Calculated properties

* Ca3TaO4 (Pm-3m): r²SCAN V/N 12.5 A^3/atom
* Pd3Ge (Pm-3m): PBE computed VBM–CBM gap 0.00 eV